First-principles data

HSE06 on r2SCAN geometries gives an O atom (bonded to 2 Ga and 1 Zn; 3.70 Å from the defect) at an O vacancy holding one H (charge +1; as H on metal; the missing O was bonded to 2 Ga and 2 Zn; nearest metals Zn at 1.7 Å, Ga at 1.7 Å, Ga at 2.3 Å, Zn at 2.6 Å and Zn at 3.6 Å) in amorphous InGaZnO4 (remark: such values missed their lab check; a learned potential made the glass) a C_Q(¹⁷O) of 4.79 MHz.